PtCo3Si4 (#146) by GFN1-xTB (tight binding) → bulk modulus 146 GPa
ZnSnN2 (R-3m) by GGA-PBEsol (remark: doubtful: the cell is unstable against strain in DFT) → bulk modulus 186 GPa